At the DFT-r2SCAN level, LiAlSb₄O₈ (P4̄b2, #117) shows a net moment of 0.00 μB/atom.
According to r²SCAN+U, ZnMoO₂ (P4₂/mmc, #131) has a net moment of 0.00 μB/atom.
According to DFT-PBEsol, CsBa₅Ta₄Nb₂O₁₈ (Pmmm, #47) has a net moment of 0.00 μB/atom.
According to DFT-HSE06, GaOCl (Pbca) has a net moment of 0.00 μB/atom.
According to DFT-r2SCAN, Os₂B (P6₃/mmc, #194) has a net moment of 0.00 μB/atom.
According to DFT-r2SCAN, CaHo6FeNi8Sb8 (F-43m) (remark: 4f moments left out; the magnetic order is undecided) has a net moment of 0.00 μB/atom.
At the HSEsol level, CdZnP4 (P41) shows a net moment of 0.00 μB/atom.
According to DFT-r2SCAN, RuBe₂ (P6̄2m, #189) has a net moment of 0.00 μB/atom.
According to DFT-r2SCAN, MnNiZn (Cmcm, #63) (remark: the magnetic order is undecided) has a net moment of 1.34 μB/atom.
According to HSEsol, CsSmSiS₄ (P2₁2₁2₁, #19) (remark: 4f moments left out) has a net moment of 0.00 μB/atom.
According to DFT-r2SCAN, YAlSi₂O₄N₂ (C2/c, #15) has a net moment of 0.00 μB/atom.
At the HSEsol level, LuMgHgAuS4 (P2/m) shows a net moment of 0.00 μB/atom.
According to r²SCAN+rVV10, La16As2O16Te3Se2 (C2/m) has a net moment of 0.00 μB/atom.
According to DFT-HSE06, ZnMoO₄ (P2/c, #13) has a net moment of 0.00 μB/atom.
At the DFT-HSE06 level, GaPON₂ (Cc, #9) shows a net moment of 0.00 μB/atom.
At the r²SCAN+U level, K₈Ba₇Cu₈O₁₅ (Pm, #6) shows a net moment of 0.00 μB/atom.